{"compound": "Na₂MnCl₄", "space_group": "Pbam, no. 55", "method": "r2SCAN+U", "first-neighbor distance r(Mn–Cl) [Å]": 2.50, "first-neighbor distance r(Na–Cl) [Å]": 2.79}
{"compound": "ScGa2AlO6", "space_group": "C2/c", "method": "r2SCAN", "first-neighbor distance r(Ga–O) [Å]": 1.82, "first-neighbor distance r(Al–O) [Å]": 1.87, "first-neighbor distance r(Sc–O) [Å]": 2.02}
{"compound": "sodium iron trifluoride", "space_group": "Cmcm, no. 63", "method": "r2SCAN+U", "first-neighbor distance r(Fe–F) [Å]": 2.03, "first-neighbor distance r(Na–F) [Å]": 2.30}
{"compound": "Sc₄As₃S", "space_group": "Cmmm, no. 65", "method": "r2SCAN", "first-neighbor distance r(Sc–As) [Å]": 2.70, "first-neighbor distance r(Sc–S) [Å]": 2.70}
{"compound": "Bi₄Nb₂O₁₁", "space_group": "P1̄, no. 2", "method": "r2SCAN", "first-neighbor distance r(Nb–O) [Å]": 1.88, "first-neighbor distance r(Bi–O) [Å]": 2.08}
{"compound": "langasite-type lanthanum gallogermanate", "method": "r2SCAN", "first-neighbor distance r(Ga–O) [Å]": 1.80, "first-neighbor distance r(Ge–O) [Å]": 1.91, "first-neighbor distance r(La–O) [Å]": 2.42}
{"compound": "TbCoC", "space_group": "P4₂/mmc, no. 131", "method": "r2SCAN", "first-neighbor distance r(Co–C) [Å]": 1.82, "first-neighbor distance r(Tb–C) [Å]": 2.52}
{"compound": "CuRh₂O₄", "space_group": "I4₁/amd, no. 141", "method": "r2SCAN", "first-neighbor distance r(Cu–O) [Å]": 2.00, "first-neighbor distance r(Rh–O) [Å]": 2.04}
{"compound": "BiInSe₂", "space_group": "C2/m, no. 12", "method": "r2SCAN+rVV10", "first-neighbor distance r(In–Se) [Å]": 2.69, "first-neighbor distance r(Bi–Se) [Å]": 2.80}
{"compound": "GdCOB", "space_group": "Cm, no. 8", "method": "r2SCAN", "first-neighbor distance r(B–O) [Å]": 1.37, "first-neighbor distance r(Gd–O) [Å]": 2.24, "first-neighbor distance r(Ca–O) [Å]": 2.32}
{"compound": "indium niobate", "space_group": "C2/m, no. 12", "method": "r2SCAN", "first-neighbor distance r(Nb–O) [Å]": 1.80, "first-neighbor distance r(In–O) [Å]": 2.08}
{"compound": "MgMnO₄", "space_group": "C222₁, no. 20", "method": "r2SCAN+U", "first-neighbor distance r(Mn–O) [Å]": 1.61, "first-neighbor distance r(Mg–O) [Å]": 2.07}
{"compound": "BaYFe₄O₇", "space_group": "C2, no. 5", "method": "r2SCAN+U", "first-neighbor distance r(Fe–O) [Å]": 1.89, "first-neighbor distance r(Y–O) [Å]": 2.23, "first-neighbor distance r(Ba–O) [Å]": 2.75}
{"compound": "Ba(BrO₃)₂·H₂O", "space_group": "C2/c, no. 15", "method": "r2SCAN", "first-neighbor distance r(H–O) [Å]": 0.97, "first-neighbor distance r(Br–O) [Å]": 1.65, "first-neighbor distance r(Ba–O) [Å]": 2.70}
{"compound": "Ca₃AgO₄", "space_group": "Pm3̄m, no. 221", "method": "r2SCAN", "first-neighbor distance r(Ag–O) [Å]": 2.37, "first-neighbor distance r(Ca–O) [Å]": 2.37}
{"compound": "Ag₂InF₆", "space_group": "P4₂/mnm, no. 136", "method": "r2SCAN", "first-neighbor distance r(In–F) [Å]": 2.05, "first-neighbor distance r(Ag–F) [Å]": 2.20}
{"compound": "Mg(NH3)2Br2", "space_group": "Pnma", "method": "r2SCAN+rVV10", "first-neighbor distance r(N–H) [Å]": 1.02, "first-neighbor distance r(Mg–N) [Å]": 2.13, "first-neighbor distance r(H–Br) [Å]": 2.68}
{"compound": "jarosite (KFe₃(SO₄)₂(OH)₆)", "method": "r2SCAN+U", "first-neighbor distance r(H–O) [Å]": 0.97, "first-neighbor distance r(S–O) [Å]": 1.47, "first-neighbor distance r(Fe–O) [Å]": 1.99, "first-neighbor distance r(K–O) [Å]": 2.83}
{"compound": "BaGdZn₃GaO₇", "space_group": "P6₃mc, no. 186", "method": "r2SCAN", "first-neighbor distance r(Ga–O) [Å]": 1.84, "first-neighbor distance r(Zn–O) [Å]": 1.92, "first-neighbor distance r(Gd–O) [Å]": 2.27, "first-neighbor distance r(Ba–O) [Å]": 2.80}
{"compound": "ZnTaO₃F", "space_group": "P1̄, no. 2", "method": "r2SCAN", "first-neighbor distance r(Ta–O) [Å]": 1.79, "first-neighbor distance r(Zn–O) [Å]": 1.86, "first-neighbor distance r(Zn–F) [Å]": 2.05}
{"compound": "CaMo₂O₇", "space_group": "P2₁, no. 4", "method": "r2SCAN", "first-neighbor distance r(Mo–O) [Å]": 1.70, "first-neighbor distance r(Ca–O) [Å]": 2.27}
{"compound": "manganese titanate-II", "method": "r2SCAN+U", "first-neighbor distance r(Ti–O) [Å]": 1.87, "first-neighbor distance r(Mn–O) [Å]": 2.12}
{"compound": "BaSr₂Te₃", "space_group": "P3̄m1, no. 164", "method": "r2SCAN+rVV10", "first-neighbor distance r(Sr–Te) [Å]": 3.35, "first-neighbor distance r(Ba–Te) [Å]": 3.47}
{"compound": "K3NaP2O6F2", "space_group": "P-3m1", "method": "r2SCAN", "first-neighbor distance r(P–O) [Å]": 1.51, "first-neighbor distance r(P–F) [Å]": 1.63, "first-neighbor distance r(Na–O) [Å]": 2.39, "first-neighbor distance r(K–F) [Å]": 2.61, "first-neighbor distance r(K–O) [Å]": 2.84}